Simulation summary

Within transition-state theory on r2SCAN+rVV10, (cyclopentadienyl)tris(dimethylamido)hafnium adsorbed on a full inhibitor layer of 1-hexyne (bound by BuCCH + OH* → C6H9* + H2O; 5.0 per nm²), less one molecule per cell, on a-HfO₂ with a surface OH coverage of 6.7 per nm² (1.19 nm² supercell) (remark: not checked against measurements; one patch of a glass that a learned potential made; with estimated vibrations) is found to have an Arrhenius Ea for molecular desorption at 250 °C of 0.75 eV, a lg(A/s⁻¹) for desorption of the undissociated molecule, T = 250 °C of 19.1, a decadic logarithm of the molecular desorption rate constant in s⁻¹ at 150 °C of 10.1, a decadic logarithm of the molecular desorption rate constant in s⁻¹ at 250 °C of 11.8 and a decadic logarithm of the molecular desorption rate constant in s⁻¹ at 350 °C of 13.0.